DFT results

| crystal | symmetry | case | theory | result |
|---|---|---|---|---|
| CsSr2BiO5 | Immm | - | PBEsol | optical absorption threshold at 10 per micron 2.439 eV; optical reflectivity at a wavelength of 589 nm 18.26 %; index of refraction n for 589 nm light 2.485; optical extinction coefficient at a wavelength of 589 nm 0.120; index of refraction n for 193 nm light 2.340; optical extinction coefficient at a wavelength of 193 nm 0.927 |
| orthorhombic MgCd₃SeTe₃ | No. 25 | neutral V_Te center (site 1 of 3), 32-atom cell | r²SCAN | mean outward displacement of first-shell atoms from the defect site -0.253 Å; largest atomic shift in the host crystal 0.906 Å |